Simulation summary

formula	symmetry	system	theory	remark	result
Al3Sc	Pm-3m	free-standing 0.72 nm thick (110) film, 5 atomic layers, both faces Al-terminated, with 4.2 H atoms/nm² adsorbed in an ordered layer on the top face, 300 K, current along [1-10]	RPBE on rescaled r²SCAN geometries	not checked against measurements	ballistic conductance per unit width at E − E_F = -0.2 eV 6.08 G₀/nm; ballistic conductance per unit width at E − E_F = -0.1 eV 5.84 G₀/nm; ballistic conductance per unit width at E − E_F = +0.1 eV 5.70 G₀/nm; ballistic conductance per unit width at E − E_F = +0.2 eV 5.52 G₀/nm
orthorhombic titanium disilicide	Fddd	freestanding 1.07 nm thick membrane with (001) surface orientation, made, axes chosen so that a < b < c, 5-atomic-layer slab, ordered nitrogen overlayer on the upper surface, coverage 5.1 atoms nm⁻², 300 K, current in the [100] direction	PBEsol on rescaled r²SCAN geometries	not checked against measurements	ballistic conductance per unit width at E − E_F = -0.2 eV 6.31 G₀/nm; ballistic conductance per unit width at E − E_F = -0.1 eV 5.24 G₀/nm; ballistic conductance per unit width at E − E_F = +0.1 eV 6.73 G₀/nm; ballistic conductance per unit width at E − E_F = +0.2 eV 7.66 G₀/nm
tetragonal copper dialuminide	I4/mcm	freestanding 1.84 nm thick membrane with (110) surface orientation, made, 17-layer slab, Al-terminated on both sides, outermost Al–Al interlayer spacing 1.35 Å before relaxation, ordered N adlayer on the top surface at 4.9 atoms/nm², transport along [1-1-1] at 300 K	r2SCAN meta-GGA	not checked against measurements	ballistic conductance normalised to width 12.4 G₀/nm; ballistic conductance per unit cross-sectional area 0.525 ×10¹⁵ S/m²; ballistic conductance per unit area relative to bulk 0.550; conductivity normalised by its bulk value at the same constant τ 0.344; ballistic conductance relative to the clean film along the same crystal direction 0.697
hexagonal elemental ruthenium	P6_3/mmc	freestanding 1.71 nm thick membrane with (0001) surface orientation, made, 8-layer slab at 300 K, current in the [1-100] direction	PBEsol + non-self-consistent spin-orbit coupling on rescaled r²SCAN geometries	not checked against measurements	ballistic conductance per unit width at E − E_F = -0.2 eV 34.4 G₀/nm; ballistic conductance per unit width at E − E_F = -0.1 eV 33.6 G₀/nm; ballistic conductance per unit width at E − E_F = +0.1 eV 33.3 G₀/nm; ballistic conductance per unit width at E − E_F = +0.2 eV 34.0 G₀/nm